First-principles data

[PBEsol] monoclinic SnNiZr2 (P21/m): Debye temperature from elastic constants = 297.2 K
[PBEsol] TiW2MoSi8 (Cmmm): Debye temperature from elastic constants = 656.5 K
[PBEsol] trigonal ordered Ga0.75Al0.25P0.5Sb0.5 (P3m1): Debye temperature from elastic constants = 314.6 K
[PBEsol] tetragonal calcium trisulfide (CaS3) (P-421m): Debye temperature from elastic constants = 397.7 K
[PBEsol] rhombohedral BaLi4Sb2 (R-3m): Debye temperature from elastic constants = 279.1 K
[r2SCAN] rhombohedral In2CdGeO6 (R-3): Debye temperature from elastic constants = 456.4 K
[PBEsol] rhombohedral LaCaAsS (R3m): Debye temperature from elastic constants = 318.2 K
[PBEsol] cubic ZnCoRuHf (F-43m): Debye temperature from elastic constants = 335.5 K
[HSE06] tetragonal Ir2NbCd (P4/mmm): Debye temperature from elastic constants = 287.6 K
[PBEsol] rhombohedral RhKSe2 (R-3m): Debye temperature from elastic constants = 275.6 K
[PBEsol] BeCd3Se4 (I-42m): Debye temperature from elastic constants = 223.7 K
[SevenNet-0 (machine-learned potential)] trigonal PbBaBO3Br (P3): Debye temperature from elastic constants = 160.1 K
[rVV10] triclinic TlCdF6 (P-1) (remark: doubtful: it relaxed to a cell whose proportions differ from the given one's by over 8%): Debye temperature from elastic constants = 179.4 K
[PET-OMAD-S+D3(BJ) (machine-learned potential)] orthorhombic AlGa4In2Sb7 (Imm2): Debye temperature from elastic constants = 223.0 K
[PBEsol] monoclinic Al6AgCuTa4 (C2/m): Debye temperature from elastic constants = 387.5 K
[PBEsol] orthorhombic CdLi2SiS2Te2 (Fmm2): Debye temperature from elastic constants = 215.7 K
[BEEF-vdW] HfZrCo2As2 (P-4m2): Debye temperature from elastic constants = 389.5 K
[MACE-MPA-0+D3(BJ) (machine-learned potential)] tetragonal ordered Na0.75Li0.25Cl0.75Br0.25 (P4/mmm): Debye temperature from elastic constants = 308.5 K
[PBEsol] tetragonal AgScY2 (P4mm): Debye temperature from elastic constants = 234.1 K
[r2SCAN] orthorhombic silver selenide (Ag2Se) (Pnma): Debye temperature from elastic constants = 171.6 K [experiment: Ag2Se (P212121): Debye temperature = 141 K (298 K)]
[PBEsol] BaAuSn (P-6m2) (remark: doubtful: it relaxed to a cell whose proportions differ from the given one's by over 8%): Debye temperature from elastic constants = 161.2 K
[PBEsol] tetragonal Cu2IrMg (P4/mmm): Debye temperature from elastic constants = 346.6 K
[MACE-MPA-0 (machine-learned potential)] TaTi3C2 (P-3m1): Debye temperature from elastic constants = 409.5 K
[PET-OMAD-S (machine-learned potential)] monoclinic Ga4N3P (Cm): Debye temperature from elastic constants = 489.9 K
[PBEsol] tetragonal Zn2PAt (I-42d): Debye temperature from elastic constants = 202.7 K
[r2SCAN] orthorhombic PdZrGeSi (Pmn21): Debye temperature from elastic constants = 282.0 K
[PBEsol] rhombohedral SnIn2S (R-3m): Debye temperature from elastic constants = 141.3 K
[PBEsol] orthorhombic Ti3Y (Cmcm): Debye temperature from elastic constants = 347.3 K
[PBEsol] tetragonal PtRu2W (P4/mmm): Debye temperature from elastic constants = 479.9 K
[MACE-MPA-0 (machine-learned potential)] hexagonal ordered Ta0.5Nb0.5Te (P-62m) (remark: doubtful: it relaxed to a cell whose proportions differ from the given one's by over 8%): Debye temperature from elastic constants = 285.2 K
[PBEsol] tetragonal BiIr2Ti2Sb (P-4m2): Debye temperature from elastic constants = 278.9 K
[PBEsol] tetragonal InPd2Pt (P4/mmm): Debye temperature from elastic constants = 275.0 K